With LDA, we obtain for wz-GaN with a cation-site La concentration of 8.33% ((0001) film, equibiaxial strain +2%, one SQS realization, cell contents Ga44La4N48) (remark: the same calculation in r2SCAN+rVV10 missed its lab check) an in-plane optical dielectric constant (perpendicular to c) of 6.36 and an ε∞ (E ∥ c) of 6.34.
With r2SCAN, we obtain for wurtzite AlN co-doped with Mg (16.7% of cation sites) and Sn (16.7% of cation sites) (σ = 0, single SQS configuration, Al32Mg8Sn8N48) (remark: the same calculation in r2SCAN+rVV10 missed its lab check) an in-plane optical dielectric constant (perpendicular to c) of 4.70 and an ε∞ (E ∥ c) of 4.92.
With LDA, we obtain for w-Al0.67Sc0.33N with Mg at 6.25% of the metal sites and charge-balancing vacancies at 2.08% of the N sites (σ = 0, single SQS configuration, Al29Sc16Mg3N47) (remark: the same calculation in r2SCAN+rVV10 missed its lab check) an in-plane optical dielectric constant (perpendicular to c) of 5.49 and an ε∞ (E ∥ c) of 5.87.
Calculations on wz-Al0.67Sc0.33N with a cation-site La concentration of 8.33% ((0001) film, equibiaxial strain +3%, one SQS realization, cell contents Al28Sc16La4N48) with r2SCAN (remark: the same calculation in r2SCAN+rVV10 missed its lab check) yield an in-plane optical dielectric constant (perpendicular to c) of 5.47 and an ε∞ (E ∥ c) of 5.66.
Calculations on wz-GaN with a cation-site Gd concentration of 16.7% ((0001) film, equibiaxial strain -2%, one SQS realization, cell contents Ga40Gd8N48) with r²SCAN+rVV10 (remark: this method missed its lab check) yield an in-plane optical dielectric constant (perpendicular to c) of 5.79 and an ε∞ (E ∥ c) of 6.01.
With LDA, we obtain for wz-Al0.67Sc0.33N with a cation-site La concentration of 8.33% (σ = 0, single SQS configuration, Al28Sc16La4N48) (remark: the same calculation in r2SCAN+rVV10 missed its lab check) an in-plane optical dielectric constant (perpendicular to c) of 5.96 and an ε∞ (E ∥ c) of 6.11.
Calculations on wz-AlN with a cation-site Gd concentration of 8.33% ((0001) film, equibiaxial strain +3%, one SQS realization, cell contents Al44Gd4N48) with LDA (remark: the same calculation in r2SCAN+rVV10 missed its lab check) yield an in-plane optical dielectric constant (perpendicular to c) of 4.90 and an ε∞ (E ∥ c) of 5.07.
With HSE06, we obtain for wurtzite AlN co-doped with Ca (16.7% of cation sites) and Sn (16.7% of cation sites) (σ = 0, single SQS configuration, Al32Ca8Sn8N48) (remark: the same calculation in r2SCAN+rVV10 missed its lab check) an in-plane optical dielectric constant (perpendicular to c) of 4.70 and an ε∞ (E ∥ c) of 4.84.
Calculations on wurtzite GaN co-doped with Ca (16.7% of cation sites) and Si (16.7% of cation sites) ((0001) film, equibiaxial strain +2%, one SQS realization, cell contents Ga32Ca8Si8N48) with r²SCAN+rVV10 (remark: this method missed its lab check) yield an in-plane optical dielectric constant (perpendicular to c) of 5.47 and an ε∞ (E ∥ c) of 5.45.
With PBEsol, we obtain for wurtzite ZnO:La with 8.33% cation-site substitution and 4.17% of cation sites vacant for charge compensation (σ = 0, single SQS configuration, Zn42La4O48) (remark: the same calculation in r2SCAN+rVV10 missed its lab check) an in-plane optical dielectric constant (perpendicular to c) of 4.84 and an ε∞ (E ∥ c) of 4.97.
Calculations on wz-AlN with a cation-site Gd concentration of 33.3% ((0001) film, equibiaxial strain -1%, one SQS realization, cell contents Al32Gd16N48) with PBEsol (remark: the same calculation in r2SCAN+rVV10 missed its lab check) yield an in-plane optical dielectric constant (perpendicular to c) of 5.96 and an ε∞ (E ∥ c) of 6.01.
With r²SCAN+rVV10, we obtain for wurtzite AlN with Li on 12.5% of the cation sites and Si on 25% of the cation sites (stress-free, one quasi-random Al30Si12Li6N48 cell) (remark: this method missed its lab check) an in-plane optical dielectric constant (perpendicular to c) of 4.25 and an ε∞ (E ∥ c) of 4.44.
With PBEsol, we obtain for wurtzite AlN co-doped with B (4.17% of cation sites) and Gd (4.17% of cation sites) (σ = 0, single SQS configuration, Al44B2Gd2N48) (remark: the same calculation in r2SCAN+rVV10 missed its lab check) an in-plane optical dielectric constant (perpendicular to c) of 4.80 and an ε∞ (E ∥ c) of 4.98.
Calculations on wz-Al0.67Sc0.33N with a cation-site Ga concentration of 16.7% ((0001) film, equibiaxial strain -3%, one SQS realization, cell contents Al24Sc16Ga8N48) with LDA (remark: the same calculation in r2SCAN+rVV10 missed its lab check) yield an in-plane optical dielectric constant (perpendicular to c) of 5.53 and an ε∞ (E ∥ c) of 5.76.
With LDA, we obtain for wurtzite Al0.75Sc0.25N with 4.17% Be on the cation sublattice and 4.17% O on the anion sublattice (σ = 0, single SQS configuration, Al34Sc12Be2N46O2) (remark: the same calculation in r2SCAN+rVV10 missed its lab check) an in-plane optical dielectric constant (perpendicular to c) of 5.06 and an ε∞ (E ∥ c) of 5.34.
With r2SCAN, we obtain for wz-AlN with a cation-site Sc concentration of 25% ((0001) film, equibiaxial strain -3%, one SQS realization, cell contents Al36Sc12N48) (remark: the same calculation in r2SCAN+rVV10 missed its lab check) an in-plane optical dielectric constant (perpendicular to c) of 4.75 and an ε∞ (E ∥ c) of 4.95.
Calculations on wurtzite GaN co-doped with Zn (25% of cation sites) and Hf (25% of cation sites) (σ = 0, single SQS configuration, Ga24Zn12Hf12N48) with HSE06 (remark: the same calculation in r2SCAN+rVV10 missed its lab check) yield an in-plane optical dielectric constant (perpendicular to c) of 5.62 and an ε∞ (E ∥ c) of 5.79.
Calculations on wurtzite AlN co-doped with In (12.5% of cation sites) and Gd (12.5% of cation sites) (σ = 0, single SQS configuration, Al36In6Gd6N48) with PBEsol (remark: the same calculation in r2SCAN+rVV10 missed its lab check) yield an in-plane optical dielectric constant (perpendicular to c) of 5.44 and an ε∞ (E ∥ c) of 5.65.
Calculations on AlN (wurtzite, P6_3mc) (film orientation (0001), biaxial strain ε = -3%) with r²SCAN+rVV10 (remark: this method missed its lab check) yield an in-plane optical dielectric constant (perpendicular to c) of 4.12 and an ε∞ (E ∥ c) of 4.39.
With r²SCAN+rVV10, we obtain for wurtzite AlN:O with 6.25% anion-site substitution and 2.08% of cation sites vacant for charge compensation (Al47N45O3 cell at its equilibrium lattice parameters) (remark: this method missed its lab check) an in-plane optical dielectric constant (perpendicular to c) of 4.09 and an ε∞ (E ∥ c) of 4.26.
Calculations on wurtzite Zn0.67Mg0.33O with uncompensated vacancies on 2.08% of the O sites (stress-free, one quasi-random Zn32Mg16O47 cell) with LDA (remark: the same calculation in r2SCAN+rVV10 missed its lab check) yield an in-plane optical dielectric constant (perpendicular to c) of 4.09 and an ε∞ (E ∥ c) of 4.18.
Calculations on wz-ZnO with a cation-site Be concentration of 25% (σ = 0, single SQS configuration, Zn36Be12O48) with HSE06 (remark: the same calculation in r2SCAN+rVV10 missed its lab check) yield an in-plane optical dielectric constant (perpendicular to c) of 3.54 and an ε∞ (E ∥ c) of 3.61.
With r2SCAN, we obtain for wz-AlN with Sc on 33.3% of all cation sites, ordered into alternate cation layers along c (Al32Sc16N48 cell at its equilibrium lattice parameters) (remark: the same calculation in r2SCAN+rVV10 missed its lab check) an in-plane optical dielectric constant (perpendicular to c) of 5.02 and an ε∞ (E ∥ c) of 5.08.
With r²SCAN+rVV10, we obtain for wz-GaN with a cation-site Gd concentration of 41.7% (σ = 0, single SQS configuration, Ga28Gd20N48) (remark: this method missed its lab check) an in-plane optical dielectric constant (perpendicular to c) of 6.42 and an ε∞ (E ∥ c) of 6.40.
With r²SCAN+rVV10, we obtain for wurtzite GaN co-doped with Ca (12.5% of cation sites) and Hf (12.5% of cation sites) (σ = 0, single SQS configuration, Ga36Ca6Hf6N48) (remark: this method missed its lab check) an in-plane optical dielectric constant (perpendicular to c) of 5.72 and an ε∞ (E ∥ c) of 5.89.
With PBEsol, we obtain for wurtzite GaN co-doped with Be (4.17% of cation sites) and Sn (4.17% of cation sites) (σ = 0, single SQS configuration, Ga44Be2Sn2N48) (remark: the same calculation in r2SCAN+rVV10 missed its lab check) an in-plane optical dielectric constant (perpendicular to c) of 5.94 and an ε∞ (E ∥ c) of 6.14.
With LDA, we obtain for wurtzite AlN co-doped with Mg (16.7% of cation sites) and Hf (16.7% of cation sites) ((0001) film, equibiaxial strain +3%, one SQS realization, cell contents Al32Mg8Hf8N48) (remark: the same calculation in r2SCAN+rVV10 missed its lab check) an in-plane optical dielectric constant (perpendicular to c) of 5.20 and an ε∞ (E ∥ c) of 5.58.
Calculations on wz-Al0.75Sc0.25N with a cation-site Ga concentration of 16.7% ((0001) film, equibiaxial strain +3%, one SQS realization, cell contents Al28Sc12Ga8N48) with r²SCAN+rVV10 (remark: this method missed its lab check) yield an in-plane optical dielectric constant (perpendicular to c) of 5.06 and an ε∞ (E ∥ c) of 5.28.
Calculations on wz-Al0.67Sc0.33N with a cation-site B concentration of 8.33% (σ = 0, single SQS configuration, Al28Sc16B4N48) with HSE06 (remark: the same calculation in r2SCAN+rVV10 missed its lab check) yield an in-plane optical dielectric constant (perpendicular to c) of 4.84 and an ε∞ (E ∥ c) of 5.05.
Calculations on wz-Al0.67Sc0.33N with a cation-site Y concentration of 8.33% (σ = 0, single SQS configuration, Al28Sc16Y4N48) with r²SCAN+rVV10 (remark: this method missed its lab check) yield an in-plane optical dielectric constant (perpendicular to c) of 5.21 and an ε∞ (E ∥ c) of 5.40.
Calculations on wz-GaN with Sc on 16.7% of all cation sites, ordered into alternate cation layers along c (Ga40Sc8N48 cell at its equilibrium lattice parameters) with r2SCAN (remark: the same calculation in r2SCAN+rVV10 missed its lab check) yield an in-plane optical dielectric constant (perpendicular to c) of 5.61 and an ε∞ (E ∥ c) of 5.70.
Calculations on wurtzite AlN co-doped with Zn (8.33% of cation sites) and Hf (8.33% of cation sites) ((0001) film, equibiaxial strain -2%, one SQS realization, cell contents Al40Zn4Hf4N48) with r2SCAN (remark: the same calculation in r2SCAN+rVV10 missed its lab check) yield an in-plane optical dielectric constant (perpendicular to c) of 4.57 and an ε∞ (E ∥ c) of 4.88.